compound	space group	functional	calculated smallest valence-to-conduction band gap at the same k-point [eV]
PTO	P2<sub>1</sub>/m, no. 11	HSE06 hybrid DFT	4.189